Simulation summary

We ran r2SCAN on Mn on Al's site in rhombohedral LaAlO3 [R-3c] (net spin 3 μB at charge +1 and 4 μB at charge 0) (remark: a lower electronic state was found; such values missed their lab check) and found that its relaxation energy (charge +1, from the geometry of charge 0) is 1.22 eV, its Huang Rhys factor (charge +1, from the geometry of charge 0) is 28, its effective phonon energy (charge +1, along the +1/0 configuration coordinate) is 37 meV, its relaxation energy (charge 0, from the geometry of charge +1) is 1.30 eV, its Huang Rhys factor (charge 0, from the geometry of charge +1) is 31 and its effective phonon energy (charge 0, along the +1/0 configuration coordinate) is 37 meV.

When a H_i-Y_Zr pair in hafnium zirconate (HfZrO4) [Pc] (polar orthorhombic phase, Hf and Zr in alternate (001) planes, charge +1, spin 1/2, about C1 symmetry, nucleus: O with 2 Hf at 2.06 to 2.33 Å, 1 Zr at 2.20 Å and 1 O at 2.34 Å, 2.34 Å from the atom with the most spin) is calculated with DD-PBE0 on HSE06 geometries (remark: a lower, rearranged state exists), the isotropic ¹⁷O hyperfine coupling a is -40.0 MHz, the axial ¹⁷O hyperfine coupling b (A∥ = a + 2b) is -54.7 MHz, the quadrupole coupling eQVzz/h of ¹⁷O is -5.33 MHz and the net spin on the atom (in its Voronoi cell) is 0.339 electrons.